* the gas-phase ligand exchange ZrH2F2 + SiH4 → ZrH3F + SiH3F: ωB97X-D3(BJ) r_Zr–H (new bond in product 1) 1.85 Å, Mayer bond order (MBO) of the newly formed Zr–H bond in the first product 0.96, q_Zr (Hirshfeld, product 1) 0.79 e, new Si–F bond length in the second product 1.61 Å, MBO(Si–F) for the new bond in the second product 1.06, Si Hirshfeld charge (product 2) 0.43 e